Simulation summary

At the HSE level, orthorhombic calcium titanium oxide [Pnma] (wavelength: 589) shows a refractive index at 589 nm on HSE06's bands of 2.22 and a birefringence at 589 nm on HSE06's bands of 0.004.

According to r2SCAN+U, the (101) facet of H4Ni3O5 [Pnma] has an ionization potential of 3.51 eV.

According to r²SCAN, Ba5Bi3O [Fmmm] (temperature: 300) has a lattice thermal conductivity along c at 300 K by the Boltzmann equation in r2SCAN of 0.50 W/(m K).

According to Boltzmann equation in r2SCAN, with Ag's mass set to 59, 2H-silver cobalt oxide (temperature: 300, mass of: Ag, mass: 59.0) has a mean lattice thermal conductivity at 300 K by the Boltzmann equation in r2SCAN, with one element's mass changed of 78.15 W/(m K), a lattice thermal conductivity in its best direction at 300 K by the Boltzmann equation in r2SCAN, with one element's mass changed of 93.90 W/(m K), a lattice thermal conductivity in its worst direction at 300 K by the Boltzmann equation in r2SCAN, with one element's mass changed of 46.64 W/(m K), a ratio of the best direction's lattice thermal conductivity to the worst's at 300 K by the Boltzmann equation in r2SCAN, with one element's mass changed of 2.01, a mean lattice thermal conductivity with one isotope of each element at 300 K by the Boltzmann equation in r2SCAN, with one element's mass changed of 79.27 W/(m K) and a mean width of the phonons, as a share of their frequency, at 300 K by the Boltzmann equation in r2SCAN, with one element's mass changed of 0.43 %.